Computed values

compound, space group, system, theory, mean density of states in a window of roughly ±0.2 eV centred on EF [states/eV per atom]
RuTi2 (010), Cmcm, 13.2 Å film, BEEF-vdW, 1.145
CaIr2ScTa (100), I-4m2, 6.5 Å film, LDA, 1.029